Q: What does HSE06+D3(BJ) give for C17H10N5O8Te4 [P-1] (remark: doubtful: the cell isn't fully relaxed)?
A: The lowest optical phonon frequency at Γ (imaginary shown as negative) is 21.89 cm-1.

Q: What does SevenNet-0 (machine-learned potential) give for Mg3Sc4Al [P4/mmm]?
A: The lowest optical phonon frequency at Γ (imaginary shown as negative) is 74.01 cm-1.

Task: estimate the MACE-MPA-0 (machine-learned potential) result for Gd3Pb7 [Cmmm].
Answer: lowest optical phonon frequency at Γ (imaginary shown as negative) 26.14 cm-1

Task: estimate the PET-OMat-S (machine-learned potential) result for FeCoPtNi [Pmmm].
Answer: lowest optical phonon frequency at Γ (imaginary shown as negative) 129.8 cm-1

Task: estimate the PBEsol result for KInF3 [R3].
Answer: lowest optical phonon frequency at Γ (imaginary shown as negative) 62.18 cm-1, mean electronic dielectric constant ε∞ 2.693, n∞ (orientational average) 1.641 and optical anisotropy Δn (ne − no) 0.000

Task: estimate the MACE-MPA-0 (machine-learned potential) result for Nb3Co3Al2 [R32].
Answer: lowest optical phonon frequency at Γ (imaginary shown as negative) 68.41 cm-1

Q: What does GFN1-xTB (tight binding) give for Pb5HgSeTe5 [P3m1]?
A: The lowest optical phonon frequency at Γ (imaginary shown as negative) is 38.32 cm-1.

Q: What does PET-OMAD-S (machine-learned potential) give for RbTlAu2I4 [I222]?
A: The lowest optical phonon frequency at Γ (imaginary shown as negative) is 19.04 cm-1.

Task: estimate the PET-OMat-S (machine-learned potential) result for TiTaCr2C4 [R-3m].
Answer: lowest optical phonon frequency at Γ (imaginary shown as negative) 81.18 cm-1

Q: What does PET-OMAD-S (machine-learned potential) give for WHf4C5 [R3m]?
A: The lowest optical phonon frequency at Γ (imaginary shown as negative) is 48.65 cm-1.

Task: estimate the SevenNet-0 (machine-learned potential) result for Cs2BaCd2Te4 [C2/m].
Answer: lowest optical phonon frequency at Γ (imaginary shown as negative) 24.87 cm-1

Task: estimate the MACE-MPA-0 (machine-learned potential) result for Cu4Ga3Sn3 [P3m1].
Answer: lowest optical phonon frequency at Γ (imaginary shown as negative) 40.36 cm-1

Q: What does PBEsol give for HZO (HfZrO4) [I41/a]?
A: The lowest optical phonon frequency at Γ (imaginary shown as negative) is 86.10 cm-1, the mean electronic dielectric constant ε∞ is 5.366, the n∞ (orientational average) is 2.316 and the optical anisotropy Δn (ne − no) is -0.116.

Task: estimate the SevenNet-0 (machine-learned potential) result for zirconium dodecaboride (ZrB12) [Fm-3m].
Answer: lowest optical phonon frequency at Γ (imaginary shown as negative) 73.68 cm-1

Q: What does PBEsol give for TlMnF6 [R-3]?
A: The lowest optical phonon frequency at Γ (imaginary shown as negative) is 83.02 cm-1.

Q: What does MACE-MPA-0 (machine-learned potential) give for CoNi2Ga [P4/mmm]?
A: The lowest optical phonon frequency at Γ (imaginary shown as negative) is 147.7 cm-1.